First-principles data

Crystal; Symmetry; Case; Method; Calculated electronic band gap [eV]; observed
tetragonal palladous oxide; -; -; HSE06 hybrid DFT; 0.97; band gap = 1.0 eV
MgFe₂Ir₄Al; P4/mmm, #123; -; r2SCAN meta-GGA; 0.00; -
FeRhO₃; P6₃/mmc, #194; -; PBE0; 3.05; -
ScZn₂Ga; Cmc2₁, #36; nonmagnetic calculation; r2SCAN meta-GGA; 0.00; -
TiTaO₄; Pmma, #51; -; r2SCAN+U; 0.00; -
ScNiPt₂; P4/mmm, #123; -; r2SCAN meta-GGA; 0.00; -
L12 lanthanum tristannide; -; -; r2SCAN meta-GGA; 0.00; band gap = 0 eV (a metal, no gap)
Cs4SiTe4; P-43m; -; HSE06 hybrid DFT; 2.21; -
Sc₂Sn₃N₄; P3m1, #156; nonmagnetic calculation; r2SCAN+rVV10; 0.00; -
Sr₃Zr₂O₇; I4/mmm, #139; -; r2SCANh; 4.64; -
PtHfTeSe₆; Pm, #6; -; r2SCAN+rVV10; 0.55; -
Ti₅NiN; P4/nmm, #129; -; r2SCAN meta-GGA; 0.00; -
Hf₃O₄; I4̄m2, #119; -; r2SCAN meta-GGA; 0.00; -
SnNbO₃F; Pna2₁, #33; -; HSE06 hybrid DFT; 3.98; -
RbInTe2; C2/c; -; HSE06 hybrid DFT; 2.21; -
Fe4ZrO8; C2; -; HSE06 hybrid DFT; 3.25; -
PtO(SO₄); P1̄, #2; -; r2SCAN+rVV10; 1.38; -
Nb₅Rh₄B₆; Cc, #9; -; r2SCAN meta-GGA; 0.00; -
NiZrSe5; Pmn21; -; HSE06+D3; 0.00; -
Na₂Sn₂Se₃; Cc, #9; -; HSE06 hybrid DFT; 1.93; -
Ga2O2(SeO3); Pbcm; -; r2SCAN+rVV10; 2.79; -
In2Al; P21/m; -; r2SCAN meta-GGA; 0.00; -
ScSn3Bi5; P-6m2; -; r2SCAN+rVV10; 0.00; -
BiCd₂AuS₄; Cmmm, #65; -; r2SCAN meta-GGA; 0.00; -
Y₅C₃P; P6₃/mmc, #194; -; r2SCAN meta-GGA; 0.00; -
Zr₃Cu₅; Cmce, #64; -; r2SCAN meta-GGA; 0.00; -
LiMgHf₂Ir₂AlSn; R3m, #160; -; HSE06 hybrid DFT; 1.88; -
Fr₄RbAu₅; I4/m, #87; -; HSE06 hybrid DFT; 2.19; -
CuReN₂; P6₃/mmc, #194; -; HSE06 hybrid DFT; 1.30; -
Be₆SiC₄; P4̄m2, #115; -; HSE06 hybrid DFT; 1.45; -
FeScRuO₅; I4/mmm, #139; -; r2SCAN+U; 1.14; -
Ba₂SrNb₂As₄; P2₁/c, #14; -; r2SCAN meta-GGA; 0.00; -